Simulation summary

ordered HfTe1.5Se0.5 (Pm)
functional: MACE-MPA-0 (machine-learned potential)
remark: doubtful: it includes the strain energy of another functional's geometry
energy of mixing from HfSe2 and HfTe2 in the R-3m structure: -0.392 meV/atom